Simulation summary

Calculations on the Fe_{Ga}–N_{i} pair in gallium mononitride (charge 0, spin 2, about Cs symmetry, nucleus: Ga with 4 N at 1.86 to 1.92 Å, 3.49 Å from the atom with the most spin) with hybrid DFT (HSE06) (remark: the isotropic part lacks core polarization) yield a gallium-69 hyperfine parameter along the principal axis of weakest coupling of -15.4 MHz, a ⁶⁹Ga principal hyperfine coupling constant (second largest in magnitude) of -16.3 MHz and a gallium-69 hyperfine parameter along the principal axis of strongest coupling of -23.7 MHz.
With hybrid DFT (HSE06), we obtain for the C_{O}–Li_{Ga} pair in β-gallia (No. 12) (charge +1, spin 1/2, on the Ga site with 6 O at a mean 2.00 Å and the O site with 4 Ga at a mean 2.01 Å, about Cs symmetry, nucleus: Ga with 5 O at 1.91 to 2.00 Å, 3.41 Å from the atom with the most spin, mean of 2 alike) (remark: this charge is never the stable one; the isotropic part lacks core polarization) a gallium-69 hyperfine parameter along the principal axis of weakest coupling of 19.3 MHz, a ⁶⁹Ga principal hyperfine coupling constant (second largest in magnitude) of 19.5 MHz and a gallium-69 hyperfine parameter along the principal axis of strongest coupling of 24.0 MHz.